Simulation summary

According to DFT-PBE, a 2D sheet of GeSb₂SeTe₃ (remark: doubtful) has an ionization energy of 4.37 eV.